First-principles data

pristine Si(100) in the p(2×2) asymmetric-dimer structure, one impact of a neutral 25 eV Br atom, incidence along the surface normal, impact parameter 1.79 Å with respect to first-layer Si and 0.84 Å with respect to Si at 1.4 Å depth, surface temperature 0 K, depth counted downward from the top host atom by r2SCAN molecular dynamics (remark: one trajectory, not a mean) → nearest-neighbor distance d_NN of the projectile at 1.1 fs 3.94 Å, nearest-neighbor distance d_NN of the projectile at 9.1 fs 3.39 Å, nearest-neighbor distance d_NN of the projectile at 17 fs 2.85 Å, nearest-neighbor distance d_NN of the projectile at 24.8 fs 2.36 Å, nearest-neighbor distance d_NN of the projectile at 32.6 fs 1.96 Å, nearest-neighbor distance d_NN of the projectile at 38.5 fs 1.87 Å
tetragonal α-cristobalite SiO2(101) with a surface OCH3 coverage of 4.9 per nm², one impact of a neutral 25 eV Ar atom, normally incident, straight-line path 2.00 Å from one H at a height of 1.9 Å above the top and 1.51 Å from a second H at a height of 0.6 Å above the top, T_s = 0 K, depth positive into the host from its highest atom, negative above by r2SCAN molecular dynamics (remark: one trajectory, not a mean) → nearest-neighbor distance d_NN of the projectile at 292.7 fs 2.72 Å
reconstructed bare β-Si3N4(0001), one impact of a neutral 25 eV Ar atom, incidence 0° from the normal, target 0.1 Å from the outermost atom, N, straight path 0.10 Å from N at the top and 1.47 Å from Si located 0.6 Å below the top, T_slab = 0 K, depth counted down from the host's highest atom, negative above by r2SCAN molecular dynamics (remark: one trajectory, not a mean) → nearest-neighbor distance d_NN of the projectile at 1.2 fs 3.37 Å, nearest-neighbor distance d_NN of the projectile at 7.1 fs 2.72 Å, nearest-neighbor distance d_NN of the projectile at 13.1 fs 2.10 Å, nearest-neighbor distance d_NN of the projectile at 19.7 fs 1.66 Å, nearest-neighbor distance d_NN of the projectile at 23 fs 1.64 Å, nearest-neighbor distance d_NN of the projectile at 31.3 fs 2.18 Å